Calculations on Ca$_2$NiMoO$_6$ in Fm$\bar{3}$m, #225 with PBE+U yield a cell parameter a of 7.823 Å.
With LDA, we obtain for InBN$_2$ in P3m1, #156 (remark: without LO-TO splitting) a highest-frequency Γ mode without LO–TO splitting of 1160 cm⁻¹.
Calculations on NaLiTe in Pnma with LDA (remark: doubtful: it includes the strain energy of another functional's geometry) yield an enthalpy of formation of -1.04 eV atom⁻¹.
With r2SCAN, we obtain for zinc-blende GeC in F-43m (+2.4% uniaxial strain along [111]) a static dielectric constant ε$_0$ of 10.7.
Calculations on Lu$_2$ZnS$_4$ in Fd$\bar{3}$m, #227 with PBE yield a density ρ of 5.671 g/cm3, an average nearest-neighbour interatomic distance of 2.483 Å, a cell parameter a of 10.84 Å and an average distance from the Zn site to its 4 nearest neighbors of 2.405 Å.
With PET-MAD-S 1.6 (machine-learned potential), we obtain for fluorite-type CoSi$_2$ in Fm$\bar{3}$m, #225 (remark: without LO-TO splitting) a highest-frequency Γ mode without LO–TO splitting of 306 cm⁻¹.
Calculations on tetragonal BiOCl in P4/nmm (at 2 GPa) with PBE+D3(BJ) yield a cell parameter a of 3.890 Å, a unit-cell edge length c of 7.159 Å, a density ρ of 7.985 g/cm3, an average nearest-neighbour interatomic distance of 2.562 Å, a shortest O–neighbor distance in the first coordination shell of 2.322 Å and a longest O–neighbour distance in the first coordination sphere of 2.322 Å. In the lab, BiOCl (P4/nmm) at ambient pressure shows a density of 7.72 g/cm³ (288 K). In the lab, BiOCl (tetragonal, P4/nmm) at ambient pressure shows a = 3.883, c = 7.347 Å.
Calculations on ordered Hf$_{0.5}$Zr$_{0.5}$O$_2$ in P$\bar{4}$m2, #115 (under uniaxial strain of +3% in the [110] direction, other dimensions fixed) with vdW-DF2 yield a computed minimum vertical band gap of 3.909 eV.
With PBEsol, we obtain for ScInBN3 in P3m1 an effective mass of electrons of 0.38 m_0.
Calculations on LuPtBi in P42/mmc with optB86b-vdW (remark: doubtful: it includes the strain energy of another functional's geometry) yield an E − E(F$\bar{4}$3m ordering) of 287.9 meV per atom.
With PET-OMat-S (machine-learned potential), we obtain for Ru$_2$CoPtSi$_8$ in R3m, #160 a second-order elastic constant C$_{44}$ of 51.47 GPa.
With HSE03, we obtain for ZrPtSi in F-43m (-1.5% biaxial strain in the (001) plane, other dimensions held) a computed band gap E$_g$ of 1.60 eV.